At the r2SCAN shifted to the HSE06 gap + spin-orbit coupling level, PbS (P6_3/m) shows an ordinary index no at 589 nm (E ⊥ c) of 3.92 and a refractive index for 589 nm light polarised parallel to the c-axis of 4.24. As measured, PbS (Fm-3m) has a refractive index of 3.91 (average index) and a refractive index of 4.1 (bulk).
At the r2SCAN shifted to the HSE06 gap level, CsPaGeO5 (C2/c) shows a refractive index for 589 nm light polarised at an angle of 14° to the a-axis of 1.82, a refractive index for 589 nm light polarised parallel to the b-axis of 1.86 and a n (λ = 589 nm, E at 13° to c) of 1.88.
According to r2SCAN shifted to the HSE06 gap, K3AgO2 (Pnnm) has a refractive index for 589 nm light polarised parallel to the a-axis of 1.89, a refractive index for 589 nm light polarised parallel to the b-axis of 1.90 and a refractive index for 589 nm light polarised parallel to the c-axis of 1.83.
According to r2SCAN+U+rVV10 shifted to the HSE06 gap, Cs2KVI6 (C2/m) has a RI at 589 nm (close to the ab-plane normal) of 2.09, a refractive index for 589 nm light polarised parallel to the b-axis of 2.19 and a refractive index for 589 nm light polarised at an angle of 10° to the a-axis of 2.21.
According to r2SCAN+U shifted to the HSE06 gap, TlMnScF6 (P312) has an ordinary index no at 589 nm (E ⊥ c) of 1.56 and a refractive index for 589 nm light polarised parallel to the c-axis of 1.55.
At the r2SCAN+U shifted to the HSE06 gap level, Na2Ce(CO3)(PO4) (P21/m) shows a refractive index for 589 nm light polarised parallel to the b-axis of 1.52, a refractive index for 589 nm light polarised parallel to the a-axis of 1.57 and a refractive index for 589 nm light polarised parallel to the c-axis of 1.59.
According to r2SCAN+U shifted to the HSE06 gap, SrNi2Sn2O7 (I4/mmm) has an ordinary index no at 589 nm (E ⊥ c) of 2.02 and a refractive index for 589 nm light polarised parallel to the c-axis of 2.01.
According to r2SCAN+rVV10 shifted to the HSE06 gap, Rb2Hg2Te2S (C2/m) has a refractive index for 589 nm light polarised parallel to the b-axis of 2.71, an index of refraction at 589 nm for light polarized perpendicular to the ab-plane of 2.83 and a refractive index for 589 nm light polarised parallel to the a-axis of 3.25.